DFT-r2SCAN predicts that tetragonal ErMn2Si2 (space group I4/mmm) has an average interband contribution to Im(ε) in the 800–2500 nm range of 27.